Calculated properties

formula  space group  case  functional  remark  formation energy [eV]
strontium platinum gold silicide (Sr2Pt3AuSi4)  P-4m2, no. 115  neutral Au vacancy (VAu), 40-atom simulation cell, with respect to the elemental phases  optB86b-vdW  doubtful: it includes the strain energy of another functional's geometry  1.11